## Ca2La3GeAs2N (space group Cmcm), (001) surface
DFT (r2SCAN) results
vacuum work function: 2.15 eV

## 2H-LiTaS2 (space group P63/mmc)
DFT (r2SCAN) results
theoretical band gap: 0.86 eV

## Hf6Sc8ZnN15 (space group R3m, No. 160)
r2SCAN, for the best-conducting or the mean polarisation results
lowest plasmon energy for the most conductive or the average polarisation: 2.05 eV

## CsMg5ZnAl5Te14 (space group P1)
DFT (r2SCAN) results
compression modulus: 26 GPa

## SrCN2 (strontium cyanamide) (space group Pnnm, No. 58)
r2SCAN+rVV10 results
remark: without LO-TO splitting
top zone-centre optical mode: 2080 cm⁻¹

## 3R-copper aluminum oxide, temperature: 300
DFT (r2SCAN) results
lattice contribution to the thermal conductivity at 300 K, maximized over direction (Boltzmann equation, r2SCAN functional): 74.93 W/m·K
r2SCAN-BTE orientationally averaged lattice thermal conductivity at 300 K in the isotopically pure limit: 63.36 W/m·K
Γ_4ph/Γ_total of heat-carrying phonons at 300 K (r2SCAN, BTE): 8.9 %
κ-weighted median phonon MFP (r2SCAN, BTE, 300 K): 83.5 nm
lattice thermal conductivity κ_L in the c direction at 300 K from the phonon BTE with the r2SCAN functional: 74.93 W/m·K
observed: thermal conductivity 3.5 W/(m K) (delafossite, 298 K, bulk material)

## In3As2P (space group Cmc2_1, No. 36), wavelength: 850, thickness: 1500, diameter: 30, bias: 3, gap: HSE06, bands: hse06, hole mobility: 200
a device simulation on DFT inputs results
remark: with an input set by hand
μ_p in the photodiode: 200.0 cm²/Vs

## PtPaSe (space group P4/nmm)
DFT (LDA) results
net spin moment: 0.00 μB/atom

## Sc2PdB3C3Bi (space group R3)
hybrid DFT (HSE06) results
theoretical band gap: 0.30 eV

## MnV5O12 (space group C2)
derived from displacements and Berry phases for the dielectric response (r2SCAN+U) results
mean wavenumber of the polar vibrational modes: 97 cm⁻¹

## NaCdPO4 (sodium cadmium phosphate) (space group Pnma, No. 62), gap: G0W0
G0W0 from r2SCAN results
theoretical G0W0 direct quasiparticle gap: 6.17 eV

## MgGa2GeN4 (space group I-42m)
DD-r2SCANH with spin-orbit coupling results
E_g^dir − E_g (DD-r2SCANH): 0.00 eV

## NiYbC2 (space group Amm2, No. 38)
DFT-PBEsol results
atomic volume: 11.6 Å³/atom

## Al3Be17Co4 (space group R3m, No. 160)
DFT (r2SCAN) results
theoretical band gap: 0.00 eV

## Mg2Ga2C5N10 (space group C2/m, No. 12)
r2SCANh results
optical dielectric constant: 3.68
lowest zone-center optical phonon frequency: 98 cm⁻¹
top of the phonon spectrum at Γ with the LO–TO correction applied: 2314 cm⁻¹

## hexagonal hafnium diboride, spin-orbit: if heavy
the Boltzmann equation for a metal (on r2SCAN's electron-phonon coupling, with PBEsol's spin-orbit correction) results
resistivity due to phonon scattering at 300 K, calculated with the r2SCAN functional and any correction for spin-orbit interaction: 5.58 uOhm cm
r2SCAN electron-phonon resistivity at 300 K in the lowest-resistivity direction, including any SOC correction: 5.28 uOhm cm
resistivity anisotropy ρ_max/ρ_min (r2SCAN, with any spin-orbit correction): 1.19
electron mean free path λ at 300 K (r2SCAN, with any SOC correction): 43.8 nm
electron transport relaxation time τ_tr at 300 K (Drude model, r2SCAN, incl. any SOC correction): 41.0 fs
300 K resistivity of 8-nm-wide square nanowires from r2SCAN, corrected for spin-orbit interaction where applicable: 28.9 uOhm cm

## TiHf2MgN4 (space group R-3m, No. 166)
DFT (r2SCAN) results
net spin moment: 0.00 μB/atom

## AgTcSc2 (space group P4/mmm, No. 123)
DFT (r2SCAN) results
theoretical band gap: 0.00 eV

## Sc3InS6 (space group R3)
strained cells' levels (r2SCAN, without spin-orbit coupling) results
DP constant for holes: 2.2 eV

## ZnGeN2 (space group P-4m2), temperature: 300
Boltzmann equation in PET-MAD, on a structure that the potential relaxed and DFT didn't results
coherence fraction κ_C/κ_L at 300 K (MLIP, BTE): 0.00 %
four-phonon scattering fraction for heat-carrying phonons at 300 K (BTE, MLIP): 3.0 %
mean free path above which phonons carry half of the heat at 300 K (Boltzmann transport, machine-learned potential): 213.5 nm
κ_lat (a axis, 300 K, MLIP-BTE): 75.82 W/m·K
lattice thermal conductivity along the b axis at 300 K from the Boltzmann transport equation with a machine-learning potential: 75.82 W/m·K
lattice thermal conductivity along the c axis at 300 K (BTE, MLIP): 63.90 W/m·K

## Zn6TlNaRb2O8 (space group P2_1, No. 4), temperature: 300
Boltzmann equation in PET-MAD, on a structure that the potential relaxed and DFT didn't results
directionally averaged lattice contribution to the thermal conductivity at 300 K (MLFF + BTE): 1.04 W/m·K
highest principal lattice thermal conductivity at 300 K from the Peierls–Boltzmann equation with a machine-learned force field: 1.29 W/m·K
κ_L along the lowest-κ direction at 300 K (MLIP, BTE): 0.81 W/m·K
max/min LTC anisotropy at 300 K (MLIP-BTE): 1.59
isotopically pure mean κ_L at 300 K (MLIP, BTE): 1.05 W/m·K
mean frequency-normalised phonon linewidth at 300 K from MLIP-based Boltzmann transport: 3.81 %

## Sn3Ir2Rh (space group P6_3/mmc, No. 194)
DFT (r2SCAN) results
atomic volume: 19.3 Å³/atom

## SnCo2Ti2Te (space group I-42d, No. 122), (100) slab, ISPIN = 1
r2SCAN+rVV10 results
remark: may be polar
surface energy σ: 2.31 J/m^2

## CuCsO (space group P2_1/c, No. 14), temperature: 300
r2SCAN+U results
lattice thermal conductivity along the most conductive direction at 300 K (BTE, r2SCAN+U): 0.65 W/m·K
average lattice thermal conductivity of the isotopically pure crystal at 300 K (BTE, r2SCAN+U): 0.46 W/m·K
four-phonon scattering fraction for heat-carrying modes at 300 K from the Boltzmann transport equation with r2SCAN+U: 23.0 %
Λ_50 (r2SCAN+U phonon BTE, 300 K): 3.2 nm
a-axis lattice thermal conductivity κ_lat at 300 K (r2SCAN+U, phonon BTE): 0.39 W/m·K
lattice thermal conductivity along the b axis at 300 K (BTE, r2SCAN+U): 0.65 W/m·K